Computed values

Mn3Sc2Si5 (Ibam); DFT (r2SCAN); 3d orbital population per Sc atom (occupied states): 2.0; barycentre of the filled part of the Sc 3d band referenced to the Fermi energy: -2.47 eV; 3d orbital population per Mn atom (occupied states): 6.1; barycentre of the filled part of the Mn 3d band referenced to the Fermi energy: -2.13 eV; 3p orbital population per Si atom (occupied states): 2.9; barycentre of the filled part of the Si 3p band referenced to the Fermi energy: -4.08 eV
MnK3H5 (I4/mcm); DFT (r2SCAN); 11 component of the elastic stiffness tensor in Voigt notation: 28.2 GPa; 12 component of the elastic stiffness tensor in Voigt notation: 7.0 GPa; 13 component of the elastic stiffness tensor in Voigt notation: 11.5 GPa; 33 component of the elastic stiffness tensor in Voigt notation: 33.9 GPa; 44 component of the elastic stiffness tensor in Voigt notation: 14.5 GPa; 66 component of the elastic stiffness tensor in Voigt notation: 11.0 GPa
Y6FeGe2 (P-62m); DFT (r2SCAN); shortest Y–Fe bond length: 2.91 angstrom; shortest Y–Ge bond length: 3.01 angstrom
AlNb2TiB8 (P6/mmm); DFT (r2SCAN); volume-normalised absorption cross-section of a small spherical particle in water over 400–700 nm: 13 μm²/μm³; volume-normalised absorption cross-section of a small spherical particle in water over 700–1350 nm: 5.3 μm²/μm³
SrIn2Sn2 (I4/mmm); DFT (r2SCAN); ⟨q_Bader⟩(Sr): 1.45 e; ⟨q_Bader⟩(In): -0.18 e; ⟨q_Bader⟩(Sn): -0.55 e
V2CeF8 (C2/m); r2SCAN+U; average volume per atom: 13.5 Å3/atom
C8H12N2O6 (P2_1); r2SCAN+rVV10; shortest H–O bond length: 0.97 angstrom; shortest H–N bond length: 1.03 angstrom; shortest C–H bond length: 1.07 angstrom; shortest C–O bond length: 1.23 angstrom; shortest C–N bond length: 1.33 angstrom
Ba2Cu3O2Se2 (I4/mmm); DFT (r2SCAN); shortest Cu–O bond length: 2.03 angstrom; shortest Cu–Se bond length: 2.49 angstrom; shortest Ba–O bond length: 2.71 angstrom
Zn17MnHf (R3m); DFT (r2SCAN); magnetization: 0.17 T; spin polarization at the Fermi level: -2 %
Rb6IBr5 (C2/m); hybrid DFT (HSE06); calculated direct band gap: 5.19 eV; calculated E_gap with SO coupling: 4.93 eV; calculated lowest direct bandgap including spin-orbit interaction: 4.93 eV
TaIrB3 (Cmcm); DFT (r2SCAN); CIE L*: 77; colour parameter a*: 6; colour coordinate b*: -3; metric chroma C*ab: 7
Ga2HgBaCl8 (R-3); r2SCAN+rVV10; E_hull: 74 meV/atom; atomization energy per atom: 3.26 eV/atom; theoretical density: 3.58 g cm⁻³; ΔEf with SOC: -1.627 eV/atom
NaSr3Be3(BO3)3F4 (R3m); DFT (r2SCAN); Na-site Vzz: -0.95 ×10²¹ V/m²; EFG asymmetry (Na): 0.00; absolute value of the nuclear quadrupole coupling constant of sodium: 2.38 MHz; highest NQR transition frequency for Na: 1.19 MHz; Sr-site Vzz: -2.21 ×10²¹ V/m²; EFG asymmetry (Sr): 0.61
Al3Ir4Fe (P4/mmm); DFT (r2SCAN); formation energy per atom: -0.82 eV/atom
Pd2LiO4 (Imma); hybrid DFT (HSE06); max. abs. magnetic moment per Pd atom (within atomic spheres): 0.56 μ_B; max. abs. magnetic moment per O atom (within atomic spheres): 0.17 μ_B
IrFe2O6 (P4_2/mnm); hybrid DFT (HSE06); calculated energy band gap: 0.62 eV